Calculated properties

Formula; Space group; Case; Functional; Remark; Result
beta-Si3N4; P63/m; interstitial Ag, charge -2, spin 1/2, about Cs symmetry, nucleus: Si with 4 N at 1.67 to 1.74 Å, 5.55 Å from the atom with the most spin; r²SCAN on HSE06 geometries; this charge is never the stable one; Voronoi atomic spin population ρ 0.004 electrons
gas-phase abstraction Ir(cod)Cp + OH → Ir(cyclo[CH2CH2CHCHCH2CHCHCH])Cp + H2O; -; cod: 1,5-cyclooctadiene; ωB97X-D3(BJ); -; "internuclear separation of the reacting C–H bond in the first reactant 1.10 Å; BO_Mayer(C–H) of the reacting bond in reactant 1 0.93; net charge on the Ir atom in reactant 1 by Hirshfeld partitioning 0.19 e; reaction-centre C charge in the first reactant by Hirshfeld partitioning -0.08 e"
wurtzite ZnO; P63mc; Cu on Zn's site next to In on Zn's site, charge +1, spin 1/2, about C1 symmetry, nucleus: O with 1 Cu at 1.91 Å and 3 Zn at 1.96 to 1.99 Å, 1.91 Å from the atom with the most spin; DD-PBE0 on HSE06 geometries; -; "isotropic hyperfine interaction with the oxygen-17 nucleus -11.9 MHz; ¹⁷O anisotropic HFCC A_aniso (A∥ = A_iso + 2A_aniso) -9.80 MHz; quadrupolar coupling constant χ of oxygen-17 -0.89 MHz; Voronoi atomic spin population ρ 0.052 electrons"
4H-SiC; P63mc; Mg on Si's site next to O on C's site, 4H polytype, charge -1, spin 1/2, on the hexagonal site of C and the quasi-cubic site of Si, about Cs symmetry, nucleus: Si with 3 C at 1.84 Å, with the most spin; DD-PBE0 on HSE06 geometries; the isotropic part lacks core polarization; "isotropic ²⁹Si hyperfine parameter A_iso -94.9 MHz; anisotropic HF interaction constant b for ²⁹Si (defined by A∥ = a + 2b) -50.5 MHz"
zinc-blende InP; F-43m, no. 216; Si at the In position paired with a missing P atom (Si_In–v_P), charge +1, spin 1/2, about Cs symmetry, nucleus: Si with 3 P at 2.28 Å, part of the defect and with the most spin; r²SCAN on HSE06 geometries; -; Voronoi atomic spin population ρ 0.515 electrons
aqueous hydrolysis intermediate for In-As bond scission in the InAs model cluster In(OH)2(H2O)-AsH2 by H2O; -; "2 further explicit waters, in pure water, hydrolysis; at this point: with the bond whole and no new group other than water on the metal"; B3LYP-D4/C-PCM; -; distance between the central In and the leaving As 2.817 Å
P42/nmc-phase Hf0.5Zr0.5O2 whose cation sites are 12.5% Sc and whose O sites are 3.12% vacant, the vacancies compensating the dopant; -; epitaxial constraint: polar phase (111), biaxial strain 0%, orientation of lowest energy for this phase, 1 SQS, Hf14Zr14Sc4O62; LDA; the same calculation in r2SCAN+rVV10 missed its lab check; ΔE vs. polar Pca21 film -8.2 meV per formula unit
Si2H6* → 2 SiH3* on I-precovered, Si-terminated Mo3Si(110) (5.9 I nm⁻²); -; supercell area of 1.35 nm²; harmonic transition-state theory on RPBE//rev-vdW-DF2; "an adsorbed state may be short-lived; the layer rearranges into a higher form than its reference, and a lower one may exist"; log10 kb (s⁻¹ per site, unit coverages) at 300 °C 3.6
amorphous In-Ga oxide (In:Ga = 2:1); -; "O atom (bonded to 2 In and 1 Ga; 3.89 Å from the defect) at an O vacancy holding one H (charge +1; as H on metal; the missing O was bonded to 1 In and 2 Ga; nearest metals Ga at 1.9 Å, Ga at 2.5 Å, In at 2.6 Å, In at 2.9 Å and Ga at 3.6 Å)"; r2SCAN; "not checked against measurements; a learned potential made the glass; without the cell's charged background, about 0.2 eV higher per unit of positive charge; with the core hole its sign may differ"; "initial-state O 1s binding energy relative to the average for oxygen in the defect-free film -0.24 eV; defect-induced initial-state shift in the O 1s binding energy of the same atom -0.03 eV"
α-quartz SiO2; P3_221, no. 154; S at the O position paired with a H interstitial defect (S_O–H_i), charge 0, spin 1/2, about C1 symmetry, nucleus: Si with 3 O at 1.60 to 1.61 Å and 1 S at 2.09 Å, 2.64 Å from the atom with the most spin; HSE06; "this charge is never the stable one; the isotropic part lacks core polarization"; "²⁹Si principal hyperfine coupling constant (smallest in magnitude) -9.97 MHz; median-magnitude eigenvalue of A(²⁹Si) -10.1 MHz; ²⁹Si A-tensor eigenvalue of greatest magnitude -14.3 MHz"
amorphous In-Zn oxide (In:Zn = 5:1); -; "O atom (bonded to 3 In and 1 Zn; 2.89 Å from the defect) at an O vacancy with one H 3.7 Å away (charge -1; as H on metal; the missing O was bonded to 3 In; the metals nearest to the vacant site are In at 1.9 Å, In at 2.0 Å, In at 2.4 Å, In at 2.7 Å and Zn at 4.0 Å)"; HSE06 on r²SCAN geometries; "such values missed their lab check; a learned potential made the glass; the structure isn't a minimum in HSE06; it may ionize in a larger cell; metals trap two of the electrons, and in HSE06 such forms are almost never as stable as charge +1"; nuclear quadrupole coupling constant C_Q of ¹⁷O 1.21 MHz
adsorbate-free zinc-blende ZnS(110) surface; -; etch step CHF3(g) → CHF2 (on 1 S) + F (on 1 Zn) (CHF3 breaking its C-F bond), 1.22 nm² supercell; r²SCAN+rVV10; not checked against measurements; "forward activation barrier starting from the adsorbed reactant 1.60 eV; transition-state energy vs. reactants at infinite separation 1.25 eV; Ea,rev 0.90 eV; effective barrier, defined as the largest rise from any state to a later state 1.60 eV"
RuAl; Pm-3m; step along [1-11] on the (110) surface, unreconstructed, one layer high; PBEsol; "not checked against measurements; not resolved from the numerical error"; inverse-square step repulsion constant A (A/w² contribution to the step energy per length at separation w) -45 meV Å
hexagonal Al3Ir; P6_3/mmc, no. 194; rearranged defect that started as N on the Al site, initially on the 4f Al site; r2SCAN; "the lattice has imaginary phonons in one or more functionals; a host atom left its site as it relaxed; may depend on the cell's size"; "Ω_rel (supercell size: 192 sites) 6.2 Å3; minimum interatomic distance between the defect atom and Al 1.87 Å; distance between the N defect atom and the centre of its original site 2.13 Å; Bader charge on the N point-defect atom -2.65 e"
rhombohedral LaAlO3; -; Cu at the Al position (Cu_Al), net spin moment: 1 μB for charge +1, 2 μB for charge 0; HISS; this method missed its lab check; "trap level Et − Ev (1+/0) 0.34 eV; trap depth Ec − Et (1+/0) 5.82 eV"
Sn(N(CH3)2)4 + N2H4 → Sn(N(CH3)2)3(NH2NH) + HN(CH3)2 (gas phase); -; -; ωB97X-D3(BJ); -; "internuclear separation of the reacting Sn–N bond in the first reactant 2.01 Å; BO_Mayer(Sn–N) of the reacting bond in reactant 1 0.87; net charge on the Sn atom in reactant 1 by Hirshfeld partitioning 0.66 e; H–N interatomic distance for the bond undergoing reaction in the second reactant 1.02 Å; H-N Mayer BO (reacting bond, reactant 2) 0.99"
the reaction Ni(tmeda)(C2H5)Cl* → Ni(tmeda)(C2H4)Cl* + H* on Al-terminated NiAl(100); -; tmeda: tetramethylethylenediamine; harmonic transition-state theory on rev-vdW-DF2; "this method missed its lab check on barriers; a bond is so stretched that an adsorbate may be little more than its pieces; a pose with a barely broken bond is lower; the path may rise further; only an estimate, as no saddle converged"; "log10 kf(200 °C) in s⁻¹ 11.9; log10 kf(300 °C) in s⁻¹ 12.2; log10 kf(400 °C) in s⁻¹ 12.4"
the gas-phase dissociative electron attachment e⁻ + GeCl3(O2CH) → GeCl2(O2CH)⁻ (rearranged) + Cl; -; -; CCSD(T)//ωB97X-D3(BJ); not checked against measurements; thermodynamic threshold energy at 0 K -0.09 eV
cubic RuTi; Pm-3m, no. 221; Hf diffusion via vacancies, replacing titanium, with a titanium-site vacancy as its partner; RPBE on r²SCAN geometries; the same calculation in r2SCAN missed its lab check; diffusion activation energy at constant vacancy concentration 2.48 eV
a single Sb adatom at a close-packed step of Ta(110); -; -; transition-state theory on r²SCAN+rVV10 with PBEsol's prefactor; "this method missed its lab check on barriers; the program warned about an electronic state; the slab's magnetism may be an artefact; the prefactor is assumed, and may be tenfold off"; "step-down rate per path via exchange with a step-edge atom at 25 °C 0.0064 s⁻¹; step-down rate per path via exchange with a step-edge atom at 100 °C 5.1 s⁻¹; step-down rate per path via exchange with a step-edge atom at 250 °C 10000 s⁻¹; step-down rate per path via exchange with a step-edge atom at 400 °C 700000 s⁻¹"
amorphous indium-zinc oxide (1:2 In:Zn); -; "Zn atom (bonded to 5 O; 3.28 Å from the defect) at an O vacancy holding one H (charge +1; as H on metal; the missing O was bonded to 4 Zn; nearest metals Zn at 1.9 Å, Zn at 1.9 Å, Zn at 2.4 Å, Zn at 3.1 Å and Zn at 3.2 Å)"; LAK on r²SCAN geometries; "such values missed their lab check; a learned potential made the glass"; ⁶⁷Zn quadrupolar coupling constant C_Q 14.0 MHz
bare Mo(110); -; "band of the antisymmetric deformation of CH3 bonded to three Mo (mixed with the umbrella of CH3 bonded to three Mo; the lower in wavenumber of 2 such; one mode per cell) at the reacting site after the step Pt(MeCp)Me3 → Pt(MeCp)Me2* + Me*, 1.1 nm² cell"; r²SCAN+rVV10; "such values missed their lab check in r2SCAN+rVV10; other bonds also changed, which the equation doesn't show; the product may have lower forms"; "harmonic frequency 1232 1/cm; harmonic frequency with H replaced by D 897 1/cm"
HCl(ad) → Cl(ad) + H(ad) on the Si-terminated NbSi2(10-12) slab pre-dosed with 13.7 F per nm²; -; supercell area of 1.53 nm²; harmonic transition-state theory on optB88-vdW//rev-vdW-DF2; "the same calculation in rev-vdW-DF2 missed its lab check on clean surfaces' barriers; the surface itself rearranges; the layer rearranges into a higher form than its reference, and a lower one may exist; may include a further rebuilding of the surface"; "log10 kf(200 °C) in s⁻¹ 7.6; log10 kf(300 °C) in s⁻¹ 8.1; log10 kf(400 °C) in s⁻¹ 8.5; log10 kb (s⁻¹ per site, unit coverages) at 300 °C 2.0"
hexagonal MoP; P-6m2, no. 187; cleavage fracture on (10-10) planes, WC prototype, cleavage through the 1.87 Å interlayer gap, complementary P and Mo terminations; r2SCAN; r2SCAN probably overstates the clean faces' magnetism; "unrelaxed separation energy at an opening displacement of 0.15 Å 0.180 J m-2; unrelaxed separation energy at an opening displacement of 0.3 Å 0.609 J m-2; unrelaxed separation energy at an opening displacement of 0.45 Å 1.160 J m-2; unrelaxed separation energy at an opening displacement of 0.54 Å 1.511 J m-2; unrelaxed separation energy at an opening displacement of 0.6 Å 1.745 J m-2; unrelaxed separation energy at an opening displacement of 0.8 Å 2.496 J m-2"
amorphous gallium-zinc oxide (1:2 Ga:Zn); -; "Zn atom (bonded to 4 O; 3.87 Å from the defect) at an O vacancy (charge +2; the missing O was bonded to 1 Ga and 2 Zn; nearest metals Zn at 1.8 Å, Ga at 1.9 Å, Zn at 2.2 Å, Ga at 3.1 Å and Zn at 3.4 Å)"; HSE06 on r²SCAN geometries; "such values missed their lab check; a learned potential made the glass; includes a lasting rearrangement of the glass"; ⁶⁷Zn quadrupolar coupling constant C_Q 20.9 MHz
non-crystalline In–Ga–Zn oxide with [In]:[Ga]:[Zn] = 1:3:6; -; "O atom (bonded to 2 Ga and 1 Zn; to 1 Ga and 2 Zn without the defect; 2.52 Å from the defect) at an O vacancy with one H 2.9 Å away (charge -1; as H on metal; the missing O was bonded to 1 Ga and 3 Zn; the metals nearest to the vacant site are Zn at 1.7 Å, Ga at 1.7 Å, Zn at 1.7 Å, Zn at 2.6 Å and Zn at 2.9 Å)"; HSE06 on r²SCAN geometries; "such values missed their lab check; a learned potential made the glass; metals trap two of the electrons, and in HSE06 such forms are almost never as stable as charge +1"; nuclear quadrupole coupling constant C_Q of ¹⁷O 5.62 MHz
the aqueous half-reaction [TiOF3(OH)]²⁻ + H⁺ + e⁻ ⇌ [TiF3(OH)2]²⁻; -; -; PBE0-D3(BJ)/SMD//B3LYP-D4 with 12 explicit outer waters; the method's mean absolute error on like measurements is 0.19 V; standard electrode potential relative to the standard hydrogen electrode (SHE) -0.63 V
monoclinic (P21/c) Hf0.5Zr0.5O2 with N on 3.12% of the anion sites and F on 3.12% of the anion sites; -; stress-free, one quasi-random Hf16Zr16O60N2F2 cell; PBEsol; not checked against measurements; one third of the trace of the optical dielectric tensor 5.16
bare anatase TiO2(101); -; "C atom (bonded to 2 F and 2 C; one of 4 alike) of intact adsorbed octafluorocyclobutane, coverage 0.86 per nm²"; r²SCAN+rVV10; -; "shortest C–F bond length 1.33 Å; maximum bond distance r_max(C–F) 1.34 Å; length of the C–C bond 1.57 Å; vertical distance above the highest heavy atom of the adsorbate-free surface 2.9 Å"
one Xe atom on a free-standing h-BN monolayer with a pore of two fused hexagons (ten atoms removed), each of the 8 pore-edge atoms saturated by one H; -; saddle-point configuration for permeation, upper denotes one of the optimized defect's two different faces; r²SCAN+rVV10; -; enlargement of the opening, measured as the mean in-plane movement of the guest's nearest neighbours away from it 0.15 Å
the reaction H2* → 2 H* on Si-terminated CoSi2(111) precovered with 9.9 Cl per nm²; -; 1.12 nm² cell; harmonic transition-state theory on r²SCAN+rVV10//rev-vdW-DF2; "the same calculation in rev-vdW-DF2 missed its lab check on clean surfaces' barriers; the surface itself rearranges; the layer rearranges into a lower form than its reference; the layer has a lower arrangement that the search missed; the barrier may be too high, as the path starts above the reactants' lowest state; counts from the reactant's rearranged layer; the top may be too high, as its layer is in a higher form than the reactant's; may include a further rebuilding of the surface; DFT didn't follow the whole path"; "log10 kf(200 °C) in s⁻¹ -6.4; log10 kf(300 °C) in s⁻¹ -3.4; log10 kf(400 °C) in s⁻¹ -1.2"
amorphous gallium-zinc oxide (2:1 Ga:Zn); -; "O atom (bonded to 3 Ga; 3.63 Å from the defect) at interstitial H (charge +1; as a hydroxyl; nearest metals Ga at 2.4 Å, Zn at 2.4 Å, Ga at 2.6 Å, Ga at 3.1 Å and Ga at 3.3 Å)"; LAK on r²SCAN geometries; "such values missed their lab check; a learned potential made the glass"; nuclear quadrupole coupling constant C_Q of ¹⁷O 5.08 MHz